Calculated properties

| Formula | Symmetry | System | Functional | Remark | Result |
|---|---|---|---|---|---|
| the gas-phase dissociative ionization e⁻ + B(CH2tBu)Cl2 → BCl2 + CH2tBu⁺ (rearranged) + 2 e⁻ | - | - | B2GP-PLYP-D3(BJ)//ωB97X-D3(BJ) | not checked against measurements | minimum energy thermochemically required for the reaction at 0 K 10.79 eV |
| Ti₂N | P4₂/mnm, #136 | Ru in solid solution, chemical potentials bounded by the elemental phases or spontaneous vacancy formation, competing compounds not considered | optB86b-vdW on r2SCAN geometries | not checked against measurements; a lower, disordered structure isn't counted; this route is in doubt | equilibrium activation energy for diffusion by the interstitial mechanism, relative to its most stable site (Ti-rich limit) 2.49 eV; equilibrium activation energy for diffusion by the interstitial mechanism, relative to its most stable site (N-rich limit) 4.67 eV |
| β-Si3N4 | P63/m | Si on N's site, in its lowest form at each charge | DFT-HSE06 | its two charges lie on unlike sites or axes; not checked against measurements | E(+1/-1) - E_VBM 3.23 eV; pressure coefficient of ε(+1/-1) − EV -11 meV/GPa; pressure coefficient of the (+1/-1) transition level relative to the conduction band, as depth below the CBM 25 meV/GPa |
| one neon atom on suspended defect-free monolayer 1H-MoS₂ | - | at the vdW adsorption minimum | HSE06-D3(BJ) on r2SCAN+rVV10 geometries | - | calculated E_LUMO − E_HOMO at Γ (81 sheet atoms per periodic cell) 2.17 eV |
| Lu₃Ir | Pnma, #62 | DFT-r2SCAN optimised structure, c0 < a0 < b0 | r2SCAN+SOC | - | average Fermi velocity 2.29 ×10⁵ m/s |
| gas-phase reaction Ni(dmap)2 → NiH(dmap) + CH3N(CH3)CH2C(CH3)O | - | dmap: 1-dimethylamino-2-propoxide | ωB97M(2)//ωB97M-V | the same calculation in ωB97M-V missed its lab check on main-group barriers; the saddle lies below the separated products; a ground state's spin is unsure; the products need a change of spin | enthalpy barrier at 298 K for one step 176.2 kJ/mol |
| second intermediate in the aqueous cleavage of the Si-O bond of Si(OCH2CH3)3-OCH2CH3 by water | - | 3 further explicit waters, in pure water, associative path; at this point: adduct | B3LYP-D4/C-PCM | - | interatomic distance r(Si-O) for the bond to the departing group 1.776 Å |
| amorphous mixed oxide of indium, gallium and zinc in the atomic proportions 1:2:1 | - | Ga atom (bonded to 5 O at 1.82 to 2.10 Å), pristine structure from quench run 1 | HSE06 on r2SCAN geometries | such values missed their lab check; a learned potential made the glass | gallium-71 quadrupolar coupling C_Q -19.6 MHz |
| polar orthorhombic ZrO₂ (space group 29) with cation-site Lu at 12.5% and compensating O vacancies on 3.12% of the O sublattice | - | unstressed, one Zr₂₈Lu₄O₆₂ special quasi-random structure, single-domain, long axis labelled 1, positive 3 along the polarization relative to the fluorite parent phase | DFT-PBEsol | not checked against measurements; uncertain, as one strain is very soft; functionals disagree widely | piezoelectric coefficient d33 -0.7 pm/V |
| aqueous [Cr(OH)2(H2O)3] | - | square pyramidal, quintet | ωB97M-V/SMD//B3LYP-D4 with no outer waters | - | HOMO level -7.693 eV; LUMO energy (may be a diffuse state) 0.437 eV; implicit-solvent free energy of solvation -163.4 kJ/mol; dipole moment μ 4.07 D |
| α-quartz GeO₂ | - | iron incorporated on the germanium sublattice (Fe_Ge) | DD-RSH-CAM | - | nearest-neighbour Fe–O distance, charge state +2 1.73 Å; Fe dopant offset from the lattice site at q = +2 0.05 Å; nearest-neighbour Fe–O distance, charge state +1 1.76 Å; Fe dopant offset from the lattice site at q = +1 0.30 Å; nearest-neighbour Fe–O distance, charge state 0 1.80 Å; Fe dopant offset from the lattice site at q = 0 0.11 Å |
| gas-phase reaction between SiH₃N(CH₃)₂ and atomic H yielding SiH₂N(CH₃)₂ and H₂ by abstraction | - | - | CCSD(T)//ωB97X-D3(BJ) | - | molar reaction enthalpy ΔrH at T = 298 K -61.5 kJ/mol |
| titanium at the (112̄4)[11̄00] symmetric tilt grain boundary in hcp ruthenium | - | lowest-energy site, one solute atom per 0.65 nm² | DFT-r2SCAN | - | nearest Ru neighbour distance from the Ti solute 2.73 Å; Bader partial charge of the Ti impurity atom 1.45 e; Voronoi polyhedral volume of the Ti solute atom 15.8 Å³ |
| MoO(OH)₃(H₂O) + HF = MoOF(OH)₂(H₂O)₂ (aqueous) | - | - | PBE0-D3(BJ)/SMD//B3LYP-D4 with 12 explicit outer waters | not checked against measurements, and ωB97M-V/SMD's mean absolute error on binding constants is 1.8 log units | log_10 K (25 °C) 3.2 |
| N2H4 adsorbed on bare Cu2O(111) | - | coverage 0.81 per nm², intact | ωB97M-V//r2SCAN+rVV10 | - | binding energy to the surface (negative if bound) -1.89 eV |
| gas-phase reaction V(SiMe3)Cl3 → VCl3 + SiMe3 | - | - | PBE0-D3(BJ) | - | V-Si bond distance to the departing ligand in the reactant complex 2.497 Å; total Wiberg-Mayer bond index to the leaving ligand 0.78; inverse compliance constant of the breaking bond 110 N/m; Bader fragment charge of the leaving ligand before dissociation 0.24 e; non-ZPE-corrected dissociation energy to fragments in their unrelaxed geometries 166 kJ/mol |